Calculated properties

AlAsSSe3 [P1], +1.6% uniaxial strain along [010] | r2SCAN meta-GGA | energy difference ΔE with respect to the unstrained lattice 0.385 meV atom⁻¹ | uniaxial normal stress (compression negative) 0.294 GPa
Ga5AlP2As4 [Pmm2, no. 25], +1.8% shear strain between [010] and [001] | PET-MAD-S 1.6 (machine-learned potential) | energy difference ΔE with respect to the unstrained lattice 1.381 meV atom⁻¹ | shear stress σs 1.058 GPa
neptunium disilicide [C2/c, no. 15], +4.5% biaxial strain in the (001) plane, other dimensions held | DFT (PBEsol) (remark: doubtful) | energy difference ΔE with respect to the unstrained lattice 53.81 meV atom⁻¹
LiLu2NbO6 [P21/c], -0.8% biaxial strain in the (010) plane | SevenNet-l3i5 (machine-learned potential) | energy difference ΔE with respect to the unstrained lattice 0.710 meV atom⁻¹ | average in-plane normal stress (+ tensile, − compressive) -1.177 GPa
TiWCo9Cu [R3m, no. 160], +0.75% uniaxial strain along [1-100] | EAM (force field) | energy difference ΔE with respect to the unstrained lattice 0.071 meV atom⁻¹ | uniaxial normal stress (compression negative) 0.335 GPa
Cd3MgS2Te2 [Pmm2], -0.8% biaxial strain in the (100) plane | PET-OMat-S+D3(BJ) (machine-learned potential) | energy difference ΔE with respect to the unstrained lattice 0.833 meV atom⁻¹ | average in-plane normal stress (+ tensile, − compressive) -0.570 GPa
Ga2AlN2P [Imm2, no. 44], +1% biaxial strain in the (010) plane, other dimensions held | DFT-LDA | energy difference ΔE with respect to the unstrained lattice 2.736 meV atom⁻¹ | average in-plane normal stress (+ tensile, − compressive) 3.473 GPa
AgCuHgSnTe4 [I-4, no. 82], -3% uniaxial strain along [100] | DFT (PBEsol) | energy difference ΔE with respect to the unstrained lattice 2.517 meV atom⁻¹ | uniaxial normal stress (compression negative) -0.809 GPa
Sr4In3AuN4 [I4mm, no. 107], +1.5% biaxial strain in the (001) plane | MACE-MPA-0 (machine-learned potential) | energy difference ΔE with respect to the unstrained lattice 2.892 meV atom⁻¹ | average in-plane normal stress (+ tensile, − compressive) 1.454 GPa
NaSrHfNbO6 [F-43m], +3% biaxial strain in the (001) plane | DFT (PBEsol) | energy difference ΔE with respect to the unstrained lattice 28.38 meV atom⁻¹ | average in-plane normal stress (+ tensile, − compressive) 11.16 GPa
C7H11NO5 [P-1], -2% uniaxial strain along [010] | r2SCAN+D3(BJ) | energy difference ΔE with respect to the unstrained lattice 0.174 meV atom⁻¹ | uniaxial normal stress (compression negative) -0.337 GPa
TiMn2Fe5 [I4/mmm], +1.5% biaxial strain in the (001) plane | SevenNet-l3i5 (machine-learned potential) | energy difference ΔE with respect to the unstrained lattice 2.682 meV atom⁻¹ | average in-plane normal stress (+ tensile, − compressive) 2.183 GPa
K2LiScBr6 [I4/m, no. 87], +1.5% biaxial strain in the (001) plane | r2SCAN meta-GGA | energy difference ΔE with respect to the unstrained lattice 1.195 meV atom⁻¹ | average in-plane normal stress (+ tensile, − compressive) 0.430 GPa
Sr2RhCoSi2 [P-4m2, no. 115], +1.2% biaxial strain in the (001) plane | r2SCAN meta-GGA (remark: doubtful) | energy difference ΔE with respect to the unstrained lattice 3.181 meV atom⁻¹
CdZn2STe2 [C222, no. 21], -1% biaxial strain in the (001) plane | r2SCAN meta-GGA | energy difference ΔE with respect to the unstrained lattice 1.380 meV atom⁻¹ | average in-plane normal stress (+ tensile, − compressive) -0.906 GPa
BaSr2Hg4 [Immm, no. 71], -4.5% biaxial strain in the (001) plane, other dimensions held | PET-OMat-S (machine-learned potential) | energy difference ΔE with respect to the unstrained lattice 27.56 meV atom⁻¹ | average in-plane normal stress (+ tensile, − compressive) -3.196 GPa